DFT results

Cs1 Sb1 Zn1 (F-43m, #216) by PBEsol (remark: doubtful: the cell is unstable against strain in DFT) → c11 68.50 GPa, c12 5.81 GPa, c44 -20.71 GPa
TiIrAgCu (F-43m) by PBEsol (remark: doubtful: the cell is unstable against strain in DFT) → c11 167.9 GPa, c12 205.9 GPa, c44 86.64 GPa
B1 Li1 N2 Na2 (I4/mmm, #139) by PBEsol (remark: doubtful: the cell is unstable against strain in DFT) → c11 81.54 GPa, c12 15.38 GPa, c13 38.12 GPa, c33 163.0 GPa, c44 -135.1 GPa
Ni1 Pt2 W1 (I4/mmm, #139) by EAM (force field) → c11 221.9 GPa, c12 222.8 GPa, c13 206.2 GPa, c33 296.0 GPa, c44 78.40 GPa
Ge1 Mg1 Na2 Te4 (I-4, #82) by PBEsol (remark: doubtful: the cell is unstable against strain in DFT) → c11 41.39 GPa, c12 18.33 GPa, c13 17.72 GPa, c33 13.38 GPa, c44 7.12 GPa
Ge1 O1 Ti2 (R-3m, #166) by HSE06 (remark: doubtful: the cell is unstable against strain in DFT) → c11 235.9 GPa, c12 153.5 GPa, c13 117.5 GPa, c33 333.9 GPa, c44 -106.4 GPa
Cu2 Ga1 P1 Se4 (I-42m, #121) by PET-OMat-S (machine-learned potential) (remark: doubtful: the cell is unstable against strain in DFT) → c11 79.77 GPa, c12 55.46 GPa, c13 50.52 GPa, c33 55.76 GPa, c44 -65.35 GPa
Al1 Cu1 Mo2 (P4/mmm, #123) by PET-OMat-S (machine-learned potential) (remark: doubtful: the cell is unstable against strain in DFT) → c11 209.0 GPa, c12 241.2 GPa, c13 114.1 GPa, c33 271.6 GPa, c44 92.28 GPa
Li3 Na1 Se4 Zr1 (P-43m, #215) by PET-OMat-S+D3(BJ) (machine-learned potential) → c11 40.31 GPa, c12 14.21 GPa, c44 0.14 GPa
Cd3 Se4 Sn1 (I-42m, #121) by PBEsol (remark: doubtful: the cell is unstable against strain in DFT) → c11 54.29 GPa, c12 43.20 GPa, c13 42.64 GPa, c33 53.79 GPa, c44 -6.92 GPa
Cu2 La1 Sn3 (P6/mmm, #191) by r2SCAN → c11 88.20 GPa, c12 64.13 GPa, c13 52.89 GPa, c33 134.5 GPa, c44 -0.21 GPa
Bi3 Nb2 Ta1 (I41md, #109) by MACE-MPA-0 (machine-learned potential) → c11 143.9 GPa, c12 149.1 GPa, c13 97.12 GPa, c33 127.5 GPa, c44 44.34 GPa
Pb1 S4 Zn3 (I-42m, #121) by PET-MAD-S 1.6 (machine-learned potential) → c11 80.53 GPa, c12 56.56 GPa, c13 55.29 GPa, c33 65.10 GPa, c44 -8.51 GPa, maximum phonon frequency at Γ (simulation cell) 305.6 cm⁻¹
Po1 Sn1 (F-43m, #216) by PET-MAD-S 1.6 (machine-learned potential) → c11 28.74 GPa, c12 24.85 GPa, c44 -0.08 GPa
Pt1 Ta1 (P4/mmm, #123) by EAM (force field) (remark: doubtful: it relaxed to a cell whose proportions differ from the given one's by over 8%) → c11 350.8 GPa, c12 91.95 GPa, c13 151.4 GPa, c33 243.7 GPa, c44 40.60 GPa
Au1 Ba1 Ca1 P1 (F-43m, #216) by SevenNet-l3i5 (machine-learned potential) → c11 69.08 GPa, c12 31.03 GPa, c44 -4.11 GPa
Ni1 Ta3 (P4/mmm, #123) by HSE06 (remark: doubtful: the cell is unstable against strain in DFT) → c11 225.4 GPa, c12 242.7 GPa, c13 163.3 GPa, c33 320.9 GPa, c44 61.15 GPa
Mg4 O3 Te1 (P63mc, #186) by PET-MAD-S 1.6 (machine-learned potential) → c11 51.36 GPa, c12 95.58 GPa, c13 51.37 GPa, c33 181.8 GPa, c44 27.86 GPa, maximum phonon frequency at Γ (simulation cell) 531.3 cm⁻¹
Au1 La1 Te1 (P4/nmm, #129) by PBEsol → c11 80.22 GPa, c12 59.23 GPa, c13 55.08 GPa, c33 82.65 GPa, c44 -1.21 GPa
Cr1 N1 Ti2 (R-3m, #166) by PET-OMat-S (machine-learned potential) → c11 313.4 GPa, c12 142.1 GPa, c13 75.21 GPa, c33 295.0 GPa, c44 -9.14 GPa
Ca3 O8 Ta2 (R-3m, #166) by SevenNet-0 (machine-learned potential) (remark: doubtful: the cell is unstable against strain in DFT) → c11 105.6 GPa, c12 57.76 GPa, c13 73.17 GPa, c33 216.5 GPa, c44 -64.91 GPa
Mg1 Sb1 Ta1 (P4/nmm, #129) by PBEsol (remark: doubtful: the cell is unstable against strain in DFT) → c11 79.86 GPa, c12 121.0 GPa, c13 60.49 GPa, c33 162.1 GPa, c44 1.95 GPa
Cl1 La3 O4 (P4/mmm, #123) by PBEsol (remark: doubtful: the cell is unstable against strain in DFT) → c11 148.8 GPa, c12 48.14 GPa, c13 18.62 GPa, c33 68.95 GPa, c44 -8.84 GPa
Mg1 Te1 (P42/mnm, #136) by PBEsol (remark: doubtful: the cell is unstable against strain in DFT) → c11 25.48 GPa, c12 36.65 GPa, c13 29.51 GPa, c33 58.54 GPa, c44 9.30 GPa
TiRuPtAl (F-43m) by PBEsol (remark: doubtful: the cell is unstable against strain in DFT) → c11 140.1 GPa, c12 259.1 GPa, c44 100.3 GPa
La1 O8 Si2 Ta1 (I-4, #82) by PET-OMAD-S (machine-learned potential) → c11 332.1 GPa, c12 178.2 GPa, c13 127.0 GPa, c33 222.4 GPa, c44 -94.93 GPa
Ag3 Au1 Hf2 (P4mm, #99) by PBEsol (remark: doubtful: the cell is unstable against strain in DFT) → c11 150.9 GPa, c12 165.0 GPa, c13 111.5 GPa, c33 238.2 GPa, c44 67.60 GPa
Ca2AuSi (Fm-3m) by PET-OMAD-S (machine-learned potential) → c11 46.16 GPa, c12 55.92 GPa, c44 40.24 GPa
Cu2 Ga2 Ge1 (P-3m1, #164) by MACE-MPA-0 (machine-learned potential) (remark: doubtful: the cell is unstable against strain in DFT) → c11 75.58 GPa, c12 77.96 GPa, c13 57.66 GPa, c33 61.08 GPa, c44 2.24 GPa
Ir2NiSi6 (P-3m1) by SevenNet-l3i5 (machine-learned potential) → c11 157.6 GPa, c12 132.2 GPa, c13 157.0 GPa, c33 219.3 GPa, c44 0.28 GPa
Cu3 Sb2 Y1 (P-3m1, #164) by PBEsol (remark: doubtful: the cell is unstable against strain in DFT) → c11 173.7 GPa, c12 76.67 GPa, c13 60.11 GPa, c33 120.1 GPa, c44 -13.25 GPa
Ge2 Ta1 W2 Zr1 (P4mm, #99) by PET-OMat-S (machine-learned potential) (remark: doubtful: the cell is unstable against strain in DFT) → c11 213.4 GPa, c12 238.2 GPa, c13 112.3 GPa, c33 348.3 GPa, c44 62.97 GPa